First-principles data

When Ir(CH$_{2}$CHCH$_{2}$)$_{3}$* + O* -> Ir(CH$_{2}$CHCH$_{2}$)$_{2}$(CH$_{2}$CCH$_{2}$)* + OH* on Ir (211) is calculated with harmonic transition-state theory on optB88-vdW//rev-vdW-DF2 (remark: the same calculation in rev-vdW-DF2 missed its lab check on barriers; a much lower path may exist), the 200 °C forward rate constant per site at unit coverages, log10(k/s⁻¹) is -12.7, the 300 °C forward rate constant per site at unit coverages, log10(k/s⁻¹) is -8.2, the 400 °C forward rate constant per site at unit coverages, log10(k/s⁻¹) is -5.0 and the log10 of the reverse rate constant in s⁻¹ at 300 °C, per site at unit coverages is -13.7.
When V_O–S complex near the a-SiO$_{2}$/a-InGaZnO$_{4}$ interface, model 2 (at a depth of 1.2 Å in amorphous InGaZnO$_{4}$ from interface 1) is calculated with HISS (remark: one site in one model; not checked against measurements), the E$_{b}$(S) at constant q = +1 (vs. free S atom, E$_{b}$ > 0 means bound) is 3.64 eV.
When one He atom in InGaZnO$_{4}$ in non-crystalline form (transition-state geometry, one cell's bottleneck, ring composition 3 Ga, 2 In, 1 Zn, 6 O, center 1.22 Å from the nearest unperturbed host atom, shortest guest–host distance 2.02 Å (He–O)) is calculated with r2SCAN+rVV10 (remark: a learned potential made the glass; bonds of the glass change), the He Bader charge is -0.04 e, the largest atomic displacement u$_{max}$ (glass atoms only) is 1.08 Å, the deformation energy of the glass is 0.73 eV and the strain energy remaining after removal of the gas is 0.11 eV.
When the RhO⁻ + Br dissociation channel of electron attachment to an isolated RhOBr molecule is calculated with ωB97M-V//ωB97X-D3(BJ) (remark: not checked against measurements), the 0 K thermochemical threshold energy is 1.44 eV.
When the gas-phase reaction VO(OiPr)3 → V(O)H(OiPr)2 + Me2CO is calculated with ωB97M-V//PBE0-D3(BJ) (remark: not checked against measurements), the Δ‡H at 298 K (one step) is 194.0 kJ mol⁻¹, the single-step barrier height in Gibbs free energy at 298 K and 1 bar is 188 kJ mol⁻¹, the single-step barrier height in Gibbs free energy at 500 K and 1 bar is 184 kJ mol⁻¹ and the single-step barrier height in Gibbs free energy at 700 K and 1 bar is 180 kJ mol⁻¹.
When the reaction Si-O + HF → Si-F + H-O of one molecule with one Si-O bond in amorphous Hf2Si2O5N2 (at one 1.6 Å bond picked for a low transition state, with the attacked Si bonded to 3 O and 1 N, and the leaving O to 1 Si and 1 Hf at an angle of 137° to the bond) is calculated with rev-vdW-DF2 on r2SCAN+rVV10 geometries (remark: not checked against measurements; a learned potential made the glass; other bonds change too; the search is unsure in glasses with a metal), the initial-state energy (molecule next to the bond) referenced to the free gas and the bare glass is -0.38 eV.
When the reaction O-H* + Hf(OtBu)4 → O-Hf(OtBu)3* + tBuOH (Hf(OtBu)4 = tetrakis(tert-butoxo)hafnium) at a full inhibitor layer of aniline (bound by aniline + OH* → C6H6N* + H2O; 4.2 per nm²) on amorphous HfO2 with 6.7 OH per nm² (1.19 nm² cell) is calculated with ωB97M-V//r2SCAN+rVV10 (remark: not checked against measurements; a surface atom is drawn up, over an unknown barrier; an unconfirmed saddle; one patch of a glass that a learned potential made), the saddle-point energy relative to the isolated reactants is 1.16 eV and the change in transition-state energy on inhibition, inhibited minus uninhibited, most favourable site on each surface is 3.29 eV.
We ran r2SCAN+rVV10 on MoOCl$_{4}$/Si(100)-(2×1)-H (one H bonded to each dimer atom) (molecular adsorption, coverage 0.85 nm⁻²) (remark: partly dissociated, with a bond stretched by over 18%; at best metastable, as a reacted form is lower in r2SCAN+rVV10; a bond of the surface opens) and found that its distortion energy of the surface on adsorption is 2.42 eV, its adsorbate strain energy (distortion/interaction analysis) is 2.24 eV, its interaction energy of the strained adsorbate and surface in the distortion/interaction analysis is -5.94 eV, its non-local van der Waals contribution to the adsorption energy is -0.35 eV, its ΔZPE of adsorption is 0.01 eV and its harmonic wavenumber of the highest-frequency adsorbate mode is 793 cm^-1.
We ran PBEsol + defect scattering theory on a substitutional P dopant in Ru [P6$_{3}$/mmc, no. 194] and found that its orientationally averaged specific residual resistivity (dilute limit) is 8.28 μΩ cm per at.%.
We ran HSE06 + transition-state theory with a kT/h prefactor on near-interfacial V_O in an amorphous Al$_{2}$O$_{3}$/In$_{3}$GaZn$_{2}$O$_{8}$ bilayer, both layers amorphous (5.1 Å into the amorphous Al2O3 from interface 2, total charge +1, reaction: H in the O vacancy → the vacancy + H on a nearby anion) (remark: one path at one site in one model; not checked against measurements) and found that its log10 of the ZPE-corrected forward rate constant in s⁻¹ at 125 °C is -14.1, its log10 of the ZPE-corrected forward rate constant in s⁻¹ at 400 °C is -2.8, its log10 of the backward rate constant in s⁻¹, including ZPE correction, at 125 °C is 5.2 and its log10 of the backward rate constant in s⁻¹, including ZPE correction, at 400 °C is 8.6.
We ran harmonic transition-state theory on RPBE//rev-vdW-DF2 on the surface reaction SiF$_{3}$I(a) → SiF$_{3}$(a) + I(a) on the Si termination of hexagonal MoSi$_{2}$(10$\bar{1}$1) (remark: the surface itself rearranges) and found that its log10 of the reverse rate constant in s⁻¹ at 300 °C, per site at unit coverages is 1.8.
When the elementary step Ta(CH$_{3}$)$_{2}$Cl* + * → Ta(CH$_{3}$)Cl* + CH$_{3}$* on Si-terminated TaSi$_{2}$(10$\bar{1}$2) is calculated with harmonic transition-state theory on rev-vdW-DF2 (remark: this method missed its lab check on barriers), the log10 of the reverse rate constant in s⁻¹ at 300 °C, per site at unit coverages is 2.8.
We ran ωB97M-V//ωB97X-D3(BJ) on the gas-phase ion-pair process e⁻ + AcOH → HOCO⁺ + CH$_{3}$⁻ + e⁻ (parent molecule: acetic acid) (remark: not checked against measurements) and found that its 0 K thermochemical threshold energy is 12.00 eV.
When amorphous Al$_{2}$O$_{3}$ with 7.2 F per nm², with adsorbed CH$_{4}$ (molecular adsorption, coverage 0.90 nm⁻²) is calculated with r2SCAN+rVV10 (remark: not checked against measurements; one small patch, and a learned potential made the glass; the surface is metastable, as it has a lower form), the adsorption energy E$_{ads}$ (negative = exothermic) is -0.28 eV.
When an unsupported slab model of β-Ga$_{2}$O$_{3}$(001) built from 6 cation layers of the C2/m crystal (1 H$_{2}$O adsorbed per side per 37 Å², (2×1) surface unit cell, indices of the 12.2 × 3.0 × 5.8 Å bulk cell) is calculated with PBEsol on r2SCAN+rVV10 geometries (remark: not checked against measurements; sensitive to the arrangement of H), the magnitude of the vacuum-level step across the film is 0.00 eV.
We ran rev-vdW-DF2 on solid Mo(iPr-amd)(C5Me5)(CO)2 (4 formula units per primitive unit cell of the Pnma molecular crystal) and found that its volumetric mass density is 1.390 g/cm^3, its shortest cell axis length is 8.892 Å, its second-shortest cell length is 14.030 Å and its maximum lattice parameter, max(a, b, c) is 16.409 Å.